First-principles data

compound  symmetry  system  method  remark  result
zeta-Nb₂O₅  -  -  optB88-vdW//rev-vdW-DF2  not checked against measurements; has imaginary modes  harmonic-phonon reaction free energy for formation from solid Nb and O₂ gas (200 °C, 1 bar) -2.575 eV atom⁻¹; harmonic-phonon reaction free energy for formation from solid Nb and O₂ gas (300 °C, 1 bar) -2.510 eV atom⁻¹; harmonic-phonon reaction free energy for formation from solid Nb and O₂ gas (400 °C, 1 bar) -2.445 eV atom⁻¹
transformation of HOCl plus Si(OH)₃(SiH₃) into HCl plus Si(OH)₃(OSiH₃) under aqueous conditions  -  1 molar in pure water, molecules treated as undissociated, explicit solvent omitted  DLPNO-CCSD(T)/CBS//B3LYP-D4 plus ωB97M-V/SMD solvation  checked against only a few measurements  reaction Gibbs energy ΔrG at 25 °C -467.3 kJ mol⁻¹
two H sitting in one O vacancy of amorphous In-Ga-Zn oxide having In:Ga:Zn = 2:1:3  -  7 sampled electron trap sites, EF at the CBM  DD-PBE0  a learned potential made the glass; not checked against measurements  site fraction with stable q = +2 100 %
β-Si3N4  P63/m  Mg on Si's site next to Si on N's site, charge -2, C1 but nearly Cs symmetry, atom: the defect's Mg, with 4 N and 1 Si as neighbours  r²SCAN  further local modes may be missing  ωE (stiffest axis, all other atoms clamped) 545 cm⁻¹; ν̃_E (intermediate-stiffness axis, all other atoms fixed) 481 cm⁻¹; Einstein-oscillator wavenumber ν̃_E for one atom vibrating along its axis of smallest force constant in an otherwise rigid lattice 290 cm⁻¹
diamond cubic Si  Fd-3m  interstitial C next to interstitial H, charge -1, C1 symmetry, local vibrational mode: the 4th highest of 6  r²SCAN  -  harmonic wavenumber ν̃ 827 cm⁻¹; harmonic LVM frequency (defect carbon as ¹³C instead of ¹²C) 804 cm⁻¹
cassiterite (SnO₂)  -  Co at an interstitial site (Coᵢ), ground-state configuration along the migration path  r²SCAN  not checked against measurements  Ω_rel for q = +2 with EF at the valence-band maximum 8.7 Å3; relaxation volume at charge +2, Fermi level at the bottom of the conduction band 25.8 Å3
Ir/Ir(111), single adatom at an A-type step with alternating Ir and Mg edge atoms  -  -  r²SCAN+rVV10  this method missed its lab check on metal adatoms; the adatom is metastable, as it's lower once it enters or rearranges the surface; the added element's arrangement is assumed  adatom adsorption energy at the lower step edge, referenced to the isolated atom (negative if bound) -7.016 eV
the gas-phase dissociative electron attachment e⁻ + RhCp(C2H4)(CO) → RhCp(CO)⁻ + C2H4  -  -  PBE0-D3(BJ)//ωB97X-D3(BJ)  not checked against measurements  thermochemical onset at 0 K 0.56 eV
InGaZnO₄  No. 10  Zn-on-Ga antisite (ZnGa), ordered rows of gallium and zinc, defect charge -1  r²SCAN  such values missed their lab check  initial-state O 1s core-level binding energy shift relative to the pristine crystal, averaged over 3 atoms at 2.0 Å from the defect center (lower value of 2 inequivalent site types at that distance) -0.73 eV; initial-state O 1s core-level binding energy shift relative to the pristine crystal for an atom 2.0 Å from the defect center (higher value of 2 inequivalent site types at that distance) -0.59 eV; initial-state O 1s BE shift vs. pristine bulk (one atom, 2.3 Å from defect center) -0.86 eV
the reaction C2H4* → CH2CH* + H* on Si/Ti-terminated C54-TiSi2(131) (axes a < b < c)  -  -  optB88-vdW//rev-vdW-DF2  not checked against measurements  ΔE of reaction with adsorbates at infinite separation 0.01 eV
CaPd₂Al₃  No. 191  after r2SCAN structural relaxation  HSE  -  areal ballistic conductance for transport normal to the (0001) plane 0.455 ×10¹⁵ S/m²; areal ballistic conductance for transport normal to the (101̄0) plane 0.346 ×10¹⁵ S/m²; areal ballistic conductance for transport normal to the (112̄0) plane 0.339 ×10¹⁵ S/m²; areal ballistic conductance for transport normal to the (101̄1) plane 0.462 ×10¹⁵ S/m²
GaF3(01-12) at its sixfold site  -  reaction Ga* + 3 F* + HCl(g) → Ga vacancy + GaF2Cl(g) + HF(g) at a top Ga atom (originally bonded to 6 F), 2.01 nm² cell  HSE06-D3(BJ)//r²SCAN+rVV10  r2SCAN+rVV10 missed its lab check on which materials etch  overall reaction energy per atom removed 3.64 eV
pseudomorphic Cu on Rh(100)  -  1 monolayer  r²SCAN+rVV10  -  E_vac − EF 4.49 eV; shortest interfacial bond length to substrate Rh 2.57 Å; Bader charge per atom in the first layer 0.10 e; size of the outermost atomic layer's Hirshfeld spin moment, per atom 0.00 μ_B; εd − EF (top layer) -2.13 eV
tetragonal Hf₀.₅Zr₀.₅O₂ (P42/nmc) whose cation sites are 6.25% Y and 6.25% Sc and whose O sites are 3.12% vacant for charge compensation  -  stress-free, Hf₁₄Zr₁₄Y₂Sc₂O₆₂ SQS supercell, one configuration  r²SCAN+rVV10  -  effective number of nearest neighbors of Sc 6.5; mean bond length around Sc 2.145 Å; effective number of nearest neighbors of O 3.5; mean bond length around O 2.156 Å
gaseous AsCl2Br  -  name: bromodichloroarsine  ωB97M-V without VV10//ωB97X-D3(BJ)  not checked against measurements  orientationally averaged static electronic polarizability 12.3 Å3
amorphous SiO2 with 4.1 OH per nm²  -  reaction O-[C4H12NSi]* + HfCl4 → O-HfCl3* + [C4H12NSi]Cl at a full inhibitor layer of bis(dimethylamino)dimethylsilane (bound by SiMe2(NMe2)2 + H* → SiC4H12N* + C2H7N; 2.1 per nm²), less one molecule per cell,, 1.45 nm² cell, gas at 10 Pa  transition-state theory on optB88-vdW//r²SCAN+rVV10  not checked against measurements; one patch of a glass that a learned potential made; the reference layer relaxed to a lower form; the slab has a lower form; with estimated vibrations  log10 of the site-normalised net rate (s⁻¹) at 150 °C, parallel reactions not considered -7.6; log10 of the site-normalised net rate (s⁻¹) at 250 °C, parallel reactions not considered -6.3; log10 of the site-normalised net rate (s⁻¹) at 350 °C, parallel reactions not considered -5.4